First-principles data

r2SCAN gives Ca2InGa3Al4 (space group P-4m2, tetragonal) an interband ε2 (3 eV) of 26 and an interband ε2 (5 eV) of 4.7.
r2SCAN predicts that LiSc2Mg5 (space group I4/mmm) has an interband ε2 (3 eV) of 14 and an interband ε2 (5 eV) of 1.6.
r2SCAN predicts that Ba3Zn2Sn3 (space group Cmcm, orthorhombic) has an interband ε2 (3 eV) of 15 and an interband ε2 (5 eV) of 5.5.
r2SCAN gives IrZn2 (space group Pnma, orthorhombic) an interband ε2 (3 eV) of 12 and an interband ε2 (5 eV) of 12.
r2SCAN gives HfZrIr2 (space group Cmcm) an interband ε2 (0.5 eV) of 32, an interband ε2 (0.75 eV) of 26, an interband ε2 (1 eV) of 34, an interband ε2 (1.25 eV) of 31, an interband ε2 (1.5 eV) of 25 and an interband ε2 (2 eV) of 21.
r2SCAN gives YZrP (space group I4/mmm, tetragonal) an interband ε2 (0.5 eV) of 50, an interband ε2 (0.75 eV) of 41, an interband ε2 (1 eV) of 32, an interband ε2 (1.25 eV) of 22, an interband ε2 (1.5 eV) of 18 and an interband ε2 (2 eV) of 14.
r2SCAN gives La2Pd6Au (space group P-3m1, trigonal) an interband ε2 (3 eV) of 15 and an interband ε2 (5 eV) of 7.9.
r2SCAN predicts that Y3AuZn2 (space group P4/mmm, tetragonal) has an interband ε2 (0.5 eV) of 40, an interband ε2 (0.75 eV) of 43, an interband ε2 (1 eV) of 26, an interband ε2 (1.25 eV) of 22, an interband ε2 (1.5 eV) of 17 and an interband ε2 (2 eV) of 15.
r2SCAN predicts that Y2ScPt2 (space group P4/mbm, tetragonal) has an interband ε2 (3 eV) of 8.1 and an interband ε2 (5 eV) of 8.2.
r2SCAN gives Hf4PdN2 (space group Cmcm) an interband ε2 (3 eV) of 11 and an interband ε2 (5 eV) of 7.6.
r2SCAN gives Y2Ir3CuGe4 (space group P-4m2) an interband ε2 (3 eV) of 9.6 and an interband ε2 (5 eV) of 7.1.
r2SCAN gives Ti4InC2S (space group P-6m2, hexagonal) an interband ε2 (0.5 eV) of 50, an interband ε2 (0.75 eV) of 52, an interband ε2 (1 eV) of 31, an interband ε2 (1.25 eV) of 22, an interband ε2 (1.5 eV) of 17 and an interband ε2 (2 eV) of 21.
r2SCAN predicts that SrNiIn4 (space group Cmcm, orthorhombic) has an interband ε2 (3 eV) of 12 and an interband ε2 (5 eV) of 4.9.
r2SCAN gives Y2Rh2Zn (space group C2/c) an interband ε2 (0.5 eV) of 60, an interband ε2 (0.75 eV) of 41, an interband ε2 (1 eV) of 35, an interband ε2 (1.25 eV) of 26, an interband ε2 (1.5 eV) of 22 and an interband ε2 (2 eV) of 19.
r2SCAN predicts that Na2AuZn3 (space group R-3m) has an interband ε2 (3 eV) of 4.5 and an interband ε2 (5 eV) of 2.3.
r2SCAN gives BiPdPtO6 (space group P-31c, trigonal) an interband ε2 (3 eV) of 4.1 and an interband ε2 (5 eV) of 7.4.
r²SCAN+rVV10 gives La4IrS3 (space group I4/mmm, tetragonal) an interband ε2 (0.5 eV) of 32, an interband ε2 (0.75 eV) of 7.8, an interband ε2 (1 eV) of 5.0, an interband ε2 (1.25 eV) of 4.6, an interband ε2 (1.5 eV) of 5.9 and an interband ε2 (2 eV) of 6.8.
r2SCAN predicts that LaNi2Cu4 (space group I4/mmm, tetragonal) has an interband ε2 (0.5 eV) of 67, an interband ε2 (0.75 eV) of 67, an interband ε2 (1 eV) of 48, an interband ε2 (1.25 eV) of 32, an interband ε2 (1.5 eV) of 24 and an interband ε2 (2 eV) of 17.
r2SCAN predicts that Ba2Ge2Si (space group C2/m, monoclinic) has an interband ε2 (0.5 eV) of 36, an interband ε2 (0.75 eV) of 25, an interband ε2 (1 eV) of 19, an interband ε2 (1.25 eV) of 13, an interband ε2 (1.5 eV) of 12 and an interband ε2 (2 eV) of 12.
r²SCAN+rVV10 gives Ti3Te2 (space group I4/mmm, tetragonal) an interband ε2 (3 eV) of 16 and an interband ε2 (5 eV) of 8.0.
r2SCAN gives Ba5LaIn6 (space group Immm, orthorhombic) an interband ε2 (3 eV) of 6.1 and an interband ε2 (5 eV) of 4.2.
r2SCAN gives SrAuAl2 (space group Cmcm, orthorhombic) an interband ε2 (3 eV) of 13 and an interband ε2 (5 eV) of 4.5.
r2SCAN predicts that Rh2HfSi (space group Cmcm) has an interband ε2 (3 eV) of 16 and an interband ε2 (5 eV) of 9.4.
r2SCAN predicts that Sc2Ti2Ge2C (space group I4/mmm, tetragonal) has an interband ε2 (0.5 eV) of 27, an interband ε2 (0.75 eV) of 23, an interband ε2 (1 eV) of 20, an interband ε2 (1.25 eV) of 21, an interband ε2 (1.5 eV) of 20 and an interband ε2 (2 eV) of 17.